DFT results

[MACE-MPA-0 (machine-learned potential)] ordered NaBr0.75Cl0.25 (Pm-3m), (001) plane strained biaxially by +2%, remaining dimensions unchanged: strain energy per atom = 3.007 meV per atom, average in-plane stress (tensile positive) = 0.844 GPa
[RPBE] Cd2ZnS2Se (P3m1), +3.6% uniaxial strain along [11-20]: strain energy per atom = 5.284 meV per atom, uniaxial tensile stress (negative in compression) = 1.849 GPa
[PBEsol] ordered In0.5Al0.5N (R-3m), under biaxial strain of +0.5% in the (0001) plane: strain energy per atom = 0.734 meV per atom, average in-plane stress (tensile positive) = 2.477 GPa
[PBEsol] C5Ta3W2 (R-3m), under biaxial strain of -1.5% in the (0001) plane: strain energy per atom = 10.12 meV per atom, average in-plane stress (tensile positive) = -10.17 GPa
[SevenNet-0 (machine-learned potential)] YPbPS (P4/mmm), +2.4% biaxial strain in the (001) plane: strain energy per atom = 15.00 meV per atom, average in-plane stress (tensile positive) = 3.873 GPa
[PBE+D3(BJ)] SnMoS4 (P-6m2), -1% biaxial strain in the (0001) plane: strain energy per atom = 3.133 meV per atom, average in-plane stress (tensile positive) = -2.484 GPa
[PBEsol] Pb5STe4 (I4/mmm), +2% biaxial strain in the (001) plane, other dimensions held: strain energy per atom = 9.571 meV per atom, average in-plane stress (tensile positive) = 2.288 GPa
[revPBE] TiSiO4 (C2), +1.5% uniaxial strain along [001]: strain energy per atom = 0.611 meV per atom, uniaxial tensile stress (negative in compression) = 0.695 GPa
[PBEsol] ordered Al0.75Ga0.25Bi (P-43m), under biaxial strain of +0.5% in the (001) plane: strain energy per atom = 0.221 meV per atom, average in-plane stress (tensile positive) = 0.280 GPa
[PET-MAD-S 1.6 (machine-learned potential)] MgCd4ZnS6 (P3m1), -2.4% biaxial strain in the (10-10) plane: strain energy per atom = 7.014 meV per atom, average in-plane stress (tensile positive) = -1.966 GPa
[PBEsol] beta-GaInO3, under uniaxial strain of -1.5% in the [010] direction, other dimensions fixed: strain energy per atom = 2.510 meV per atom, uniaxial tensile stress (negative in compression) = -4.387 GPa
[PBEsol] TaNbP2 (Imm2), +3% biaxial strain in the (001) plane: strain energy per atom = 33.32 meV per atom, average in-plane stress (tensile positive) = 11.16 GPa
[MACE-MPA-0 (machine-learned potential)] MnFeCo2Ni4 (Pmm2), +2% uniaxial strain along [100], other dimensions held: strain energy per atom = 3.216 meV per atom, uniaxial tensile stress (negative in compression) = 4.583 GPa
[PBEsol] SrPbTi2O6 (I4mm), -1.5% uniaxial strain along [001]: strain energy per atom = 0.903 meV per atom, uniaxial tensile stress (negative in compression) = -1.601 GPa
[MACE-MPA-0 (machine-learned potential)] TeTl (I4/mcm), under biaxial strain of +1% in the (100) plane: strain energy per atom = 0.748 meV per atom, average in-plane stress (tensile positive) = 0.340 GPa
[rigid-ion Morse (force field)] GeO6Si2 (C2), under biaxial strain of +1.6% in the (001) plane: strain energy per atom = 1.564 meV per atom, average in-plane stress (tensile positive) = 1.142 GPa